Computed values

Crystal; System; Functional; Remark; Nearest-neighbor C-S distance (charge state -4) [Å]; off-center displacement of C (charge state -4) [Å]
2H-S2W; carbon on the tungsten site (C_W); DD-RSH-CAM; this charge state isn't settled; 1.74; 1.19